Compound  Symmetry  System  Method  Remark  Result
ordered GaAs0.8Sb0.2  Cm  uniaxial [010] strain of +4.5%  GFN1-xTB (tight binding)  -  ΔE vs. the undeformed cell 10.18 meV atom⁻¹; uniaxial stress σ (positive in tension) 2.806 GPa
ZnMg2O3  P-3m1  uniaxial [0001] strain of +1%  rigid-ion Morse (force field)  -  ΔE vs. the undeformed cell 0.804 meV atom⁻¹; uniaxial stress σ (positive in tension) 2.765 GPa
wurtzite ZnTe  P63mc  under biaxial strain of -1.5% in the (0001) plane  LDA  doubtful: it includes the strain energy of another functional's geometry  ΔE vs. the undeformed cell -2.614 meV atom⁻¹
Ga4In2Se3S3  -  two-dimensional crystal, εxx = +6%, other strain components zero, x ∥ shortest lattice vector  MACE-MPA-0 (machine-learned potential)  -  ΔE vs. the undeformed cell 21.36 meV atom⁻¹; uniaxial stress (tension positive) 3.309 N/m
Fe2CoNi  P4/mmm  -2.25% uniaxial strain along [100], other dimensions held  MEAM (force field)  -  ΔE vs. the undeformed cell 4.341 meV atom⁻¹; uniaxial stress σ (positive in tension) -5.542 GPa
Ti4N4SO  Cm  applied [001]–[010] shear of +1.12%  PBEsol  -  ΔE vs. the undeformed cell 0.117 meV atom⁻¹; shear stress 0.198 GPa
WVN2  Imm2  -3% strain along [100], no Poisson relaxation  PET-MAD-S 1.6 (machine-learned potential)  -  ΔE vs. the undeformed cell 15.49 meV atom⁻¹; uniaxial stress σ (positive in tension) -18.30 GPa
GeSc2SeTe3  Imm2  -2.25% biaxial strain in the (100) plane  PBEsol  -  ΔE vs. the undeformed cell 13.82 meV atom⁻¹; direction-averaged in-plane stress σip (positive for tension) -3.797 GPa
CoCuSn2  P-3m1  -2.4% biaxial strain in the (11-20) plane  PET-OMat-S (machine-learned potential)  -  ΔE vs. the undeformed cell 8.980 meV atom⁻¹; direction-averaged in-plane stress σip (positive for tension) -3.481 GPa
IrRu2NbO8  Cmm2  uniaxial [001] strain of +1%  SevenNet-l3i5 (machine-learned potential)  -  ΔE vs. the undeformed cell 0.596 meV atom⁻¹; uniaxial stress σ (positive in tension) 1.774 GPa
3R-InSe  -  uniaxial [11-20] strain of -1.6%  LDA  doubtful: it includes the strain energy of another functional's geometry  ΔE vs. the undeformed cell -0.148 meV atom⁻¹
SnZrSe3Te  -  two-dimensional crystal, biaxially strained in plane by +3%  PET-OMAD-S (machine-learned potential)  -  ΔE vs. the undeformed cell 14.68 meV atom⁻¹; mean in-plane stress (σxx + σyy)/2 (negative in compression) 1.708 N/m
Cu2Mn2AsSb  P21/m  -4.5% uniaxial strain along [100]  SevenNet-0 (machine-learned potential)  -  ΔE vs. the undeformed cell 4.731 meV atom⁻¹; uniaxial stress σ (positive in tension) -2.038 GPa
ordered Si0.125Ge0.875  Pmm2  (100) biaxial strain, ε∥ = +2%, ε⊥ = 0  PBE  -  ΔE vs. the undeformed cell 8.385 meV atom⁻¹; direction-averaged in-plane stress σip (positive for tension) 2.750 GPa
NbAs  I41md  +3% biaxial strain in the (100) plane, other dimensions held  PBE  -  ΔE vs. the undeformed cell 32.51 meV atom⁻¹; direction-averaged in-plane stress σip (positive for tension) 9.171 GPa
BiSbSe3  R3m  -1.5% strain along [11-20], no Poisson relaxation  LDA  -  ΔE vs. the undeformed cell 1.965 meV atom⁻¹; uniaxial stress σ (positive in tension) -1.594 GPa